First-principles data

Formula, Symmetry, System, Functional, Remark, Result
second intermediate along the pathway by which HF breaks the Si–Sn bond of SiF₃-SnH₃ (a cluster representing SiGeSn) in water, -, "3 further explicit waters, etchant at 1 mol/L, associative path; at this point: with the bond broken and a new group on the center", B3LYP-D4/C-PCM, -, interatomic distance r(Si-Sn) for the bond to the departing group 4.481 angstrom
hexagonal Ti₂AlC, P6₃/mmc, interstitial copper atom, RPBE on r²SCAN geometries, not checked against measurements, solution energy of Cu relative to bulk Cu 0.35 eV
decomposition of adsorbed SiClN(CH₃)₂ to adsorbed N(CH₃)₂ and adsorbed SiCl on Ni/Si-terminated NiSi(111), -, -, rev-vdW-DF2, "the saddle has no imaginary mode on a rigid slab; the barrier may be too low, as DFT didn't follow the whole path", N-Si bond length in the transition state (breaking bond) 3.31 angstrom; q_Bader(ads) at the TS -0.81 e; E_ZPE(TS) − E_ZPE(IS) -0.03 eV
gas-phase electron-impact dissociative ionization e + Sb(OH)₃ → Sb(OH)₂⁺ + OH + 2e, -, -, ωB97M-V//ωB97X-D3(BJ), not checked against measurements, thermodynamic energy threshold E_thr at 0 K 11.22 eV
intermediate in the aqueous oxidation of the Si-Si bond of Si(SiH3)2F-SiH3 (a cluster model of silicon) by H2O2, -, "3 further explicit waters, etchant at 1 mol/L, multistep oxidation; at this point: adduct", ωB97M-V/SMD//B3LYP-D4, -, Wiberg bond order between the central Si and the leaving Si 0.93; IAO charge on the central Si atom 0.59 e; IAO charge on the leaving Si 0.35 e; Wiberg bond index (WBI) for the new Si-O bond 0.40
breakup of the free GeH₂(SiH₃)⁻ ion into separated GeH₂ and SiH₃⁻ fragments, -, -, ωB97M-V//ωB97X-D3(BJ), not checked against measurements, ΔE of dissociation at 0 K 2.57 eV
the aqueous cleavage of the Si-O bond of SiF3-OSi(OH)3 (a cluster model of SiO2) by OH⁻ with N(CH3)4⁺, -, "3 further explicit waters, etchant at 1 mol/L, its parts already together, associative path", ωB97M-V/SMD//B3LYP-D4, this method missed its lab check; the vibrations don't confirm a saddle, "relative Gibbs energy of TS4 (Si-O bond breaking, 25 °C, separated reactants set to zero) -43.0 kJ mol⁻¹"
aqueous etch step in which F⁻ breaks the Si-O bond of Si(OH)₃-OH, -, "plus 3 explicit H2O, etchant conc. 1 M, proceeding associatively", ωB97M-V/C-PCM//B3LYP-D4, this method missed its lab check, "ΔG of the reactant complex vs. separated reactants (25 °C) 3.0 kJ mol⁻¹; relative Gibbs energy of TS1 (Si-F formation, 25 °C, separated reactants taken as zero) 35.3 kJ mol⁻¹; ΔG(INT) vs. separated reactants (adduct, 25 °C) 22.0 kJ mol⁻¹; ΔG(TS2, Si–O cleavage + 2 H transfers) vs. separated reactants at 25 °C 66.3 kJ mol⁻¹; Gibbs free energy change from the separated reactants to the product complex at 25 °C 16.4 kJ mol⁻¹"
substitutional nitrogen impurity (N_O) in amorphous In-Ga-Zn-O of composition In:Ga:Zn = 10:1:1, -, "on the site of a host O formerly bound to In (2.15 Å), In (2.15 Å), In (2.21 Å) and In (2.21 Å)", HSE06, "a learned potential made the glass; not checked against measurements, and a related check on crystals missed; one site in one model", trap level Et − Ev (1+/1−) 1.08 eV
amorphous InGaZnO_x (In/Ga/Zn molar ratio 2/2/1), -, "O atom (of a hydroxyl; neighbours Zn at 2.04 Å (which has 5 O), In at 2.23 Å (6 O), In at 2.38 Å (7 O); H at 0.970 Å; 0.97 Å from the defect) at interstitial H (charge +1; as a hydroxyl; nearest metals In at 2.5 Å, In at 2.7 Å, In at 2.7 Å, In at 2.7 Å and Zn at 2.7 Å)", r²SCAN ΔSCF, "a learned potential made the glass; includes a lasting rearrangement of the glass; without the cell's charged background, about 0.2 eV higher per unit of positive charge", ΔBE(O 1s) relative to the O mean in the defect-free film 1.07 eV
InP, F-43m, "in compression along [111], other stresses relaxed", r²SCAN, -, relative volume change at 23.1% compressive strain -12.1 %; relative volume change at 24% compressive strain -12.6 %; relative volume change at 26% compressive strain -13.6 %
intermediate 1 in the scission of the Si-O bond of SiO₂ (cluster model Si(OH)₂F-OSi(OH)₃) by the H₂F₃⁻ anion in an aqueous medium, -, "3 further explicit waters, etchant at 1 mol/L, associative path; at this point: adduct", ωB97M-V/SMD//B3LYP-D4, -, Wiberg bond index of the Si–O bond to the leaving group 0.66; IAO charge on the central Si atom 1.96 e; IAO charge on the leaving O -1.02 e
H/Ge(110), -, "reaction GeH2(g) + H* → GeH3* (insertion in a surface bond) at a surface Ge atom, 1.36 nm² slab cell", rev-vdW-DF2//r²SCAN+rVV10, not checked against measurements, activation energy from the adsorbed state 0.08 eV; apparent barrier referenced to separated reactants -0.84 eV; activation energy of the reverse reaction 1.21 eV
"SiOCH model surface of methylated a-SiO₂ (2.8 Si-CH₃/nm², 1.4 OH/nm²)", -, "reaction C-H* + RuO4 → C-(RuO4·H)* at a full inhibitor layer of pivalic acid (bound by tBuCOOH + OH* → C5H9O2* + H2O; 0.7 per nm²), A = 1.45 nm², P = 10 Pa", transition-state theory on r²SCAN+rVV10, not checked against measurements; one patch of a glass that a learned potential made; the slab may have a lower form; with estimated vibrations, "log10 of the net rate per site in s⁻¹ at 150 °C, for this reaction in the absence of competing ones -10.3; log10 of the net rate per site in s⁻¹ at 250 °C, for this reaction in the absence of competing ones -8.3; log10 of the net rate per site in s⁻¹ at 350 °C, for this reaction in the absence of competing ones -7.3"
ZnO, -, "pair made of zinc-site indium and the zinc vacancy, charge 0, spin 1/2, about C1 symmetry, nucleus: Zn with 4 O at 1.96 to 1.98 Å, 4.8 Å from the atom with the most spin", DD-PBE0 on HSE06 geometries, the isotropic part lacks core polarization, isotropic hyperfine coupling constant of ⁶⁷Zn -1.68 MHz; ⁶⁷Zn anisotropic hyperfine constant b (A∥ = a + 2b) 0.33 MHz
MoOCl₃(a) → MoOCl₂(a) + Cl(a) on the Mo(321) facet, -, -, RPBE//rev-vdW-DF2, this method puts whole depositions too far uphill, ΔEr (each adsorbed species calculated separately) -0.92 eV